First-principles data

hybrid DFT (HSE06) predicts that a neutral Ca vacancy (next to 4 Se and 2 Te) in Ca5Se4Te in I4/m (30-atom cell, from the pure elements) (remark: doubtful: it includes the strain energy of another functional's geometry) has a ΔE_f of 7.0 eV.
hybrid DFT (HSE06) gives a neutral Ni-on-Al antisite in RuNiGaAl in Pmmm (32-atom cell, from the pure elements) (remark: doubtful: it includes the strain energy of another functional's geometry) a ΔE_f of 1.9 eV.
r2SCAN+rVV10 predicts that a neutral aluminum vacancy defect (Vac_Al) (next to 10 Al and 4 Cr) in CrAl2 in Cmcm (48-atom cell, Cr-rich) has a ΔE_f of 0.7 eV.
vdW-DF-C09 predicts that a neutral gold vacancy defect (Vac_Au) (next to 6 Ag, 3 Au and 3 Sn) in Au3Ag4Sn2 in C2/m (36-atom cell, from the pure elements) (remark: doubtful: it includes the strain energy of another functional's geometry) has a ΔE_f of 0.9 eV.
AM05 gives a neutral S vacancy (next to 1 Mg and 3 Zn) in MgZn2S3 in P31m (36-atom cell, from the pure elements) (remark: doubtful: it includes the strain energy of another functional's geometry) a ΔE_f of 3.8 eV.
SevenNet-l3i5 (machine-learned potential) predicts that a neutral indium vacancy defect (Vac_In) (site 2 of 3) in Sc2In3Ga3N8 in Cm (32-atom cell, from the pure elements) has a ΔE_f of 5.3 eV.
DFT-PBEsol predicts that neutral interstitial oxygen (O_i) in Na2AuCoO4 in Amm2 (32-atom cell, from the pure elements) (remark: not the ground state; doubtful) has a ΔE_f of -0.3 eV.
MACE-MPA-0 (machine-learned potential) predicts that a neutral yttrium vacancy defect (Vac_Y) (site 2 of 2) in SrY2Te4 in P2/m (28-atom cell, from the pure elements) has a ΔE_f of 5.4 eV.
MS0 predicts that a neutral indium vacancy defect (Vac_In) (next to 1 Ag, 12 Cu and 3 In) in AgCu8In3 in Cm (36-atom cell, from the pure elements) (remark: doubtful: it includes the strain energy of another functional's geometry) has a ΔE_f of 1.2 eV.
DFT (r2SCAN) gives neutral interstitial boron (B_i) in UBC in Cmcm (24-atom cell, from the pure elements) a ΔE_f of 1.7 eV.
r2SCAN+SOC predicts that a neutral Ti vacancy (next to 3 C) in Ti3CAsN in P-3m1 (48-atom cell, from the pure elements) (remark: doubtful: it includes the strain energy of another functional's geometry) has a ΔE_f of 5.2 eV.
r2SCAN+rVV10 predicts that a neutral nitrogen interstitial (N_i) in Ti3Rh2NiGaAl2 in Amm2 (27-atom cell, from the pure elements) has a ΔE_f of -0.4 eV.
SevenNet-l3i5 (machine-learned potential) gives a neutral tantalum vacancy defect (Vac_Ta) in ZrTiTa2Si8 in Amm2 (36-atom cell, from the pure elements) a ΔE_f of 2.3 eV.
optB88-vdW gives a neutral platinum-on-hafnium antisite defect (Pt_Hf) in HfZrPtSe6 in P3m1 (36-atom cell, from the pure elements) (remark: doubtful: it includes the strain energy of another functional's geometry) a ΔE_f of 3.9 eV.
r2SCAN+SOC gives a neutral copper interstitial (Cu_i) in In4Al4As3Sb5 in Cm (32-atom cell, from the pure elements) (remark: doubtful: it includes the strain energy of another functional's geometry) a ΔE_f of 1.7 eV.
PET-OMat-S (machine-learned potential) predicts that a neutral aluminum vacancy defect (Vac_Al) in Sc3InAl2N6 in P2/m (24-atom cell, from the pure elements) (remark: doubtful: the cell, or its vacuum, may be too small for this result) has a ΔE_f of 5.4 eV.
DFT (r2SCAN) gives a neutral copper interstitial (Cu_i) in Rb2OsF6 in P-3m1 (27-atom cell, from the pure elements) (remark: doubtful: the cell's symmetry or starting geometry may have kept it from a lower structure) a ΔE_f of 2.3 eV.
MACE-MPA-0 (machine-learned potential) gives a neutral sulfur-on-selenium antisite defect (S_Se) in Pb2Sn2S3Se in P4mm (32-atom cell, from the pure elements) a ΔE_f of 0.1 eV.
hybrid DFT (HSE06) gives a neutral O vacancy (site 1 of 9) in Al2O3 in Pm (30-atom cell, Al-rich) a ΔE_f of 1.4 eV.
r2SCAN+D3(BJ) predicts that a neutral Pd vacancy in KNaPdS2 in Cmc21 (50-atom cell, from the pure elements) has a ΔE_f of 3.2 eV.
SCAN+rVV10 predicts that a neutral Nb vacancy (next to 7 Nb and 1 Ta) in Ta3Nb8 in C2/m (33-atom cell, Ta-rich) (remark: doubtful: it includes the strain energy of another functional's geometry) has a ΔE_f of 3.1 eV.
DFT-PBEsol gives a neutral indium-on-tin antisite defect (In_Sn) in In9GaSn2 in P4/mmm (24-atom cell, from the pure elements) a ΔE_f of 0.0 eV.
SevenNet-0 (machine-learned potential) gives a neutral copper-on-nickel antisite defect (Cu_Ni) in NiAu4Cu3 in Pmmm (32-atom cell, from the pure elements) a ΔE_f of -0.4 eV.
DFT-PBEsol gives a neutral As-on-Cu antisite in CsRb3Cu2As2 in Pm (32-atom cell, from the pure elements) a ΔE_f of 0.0 eV.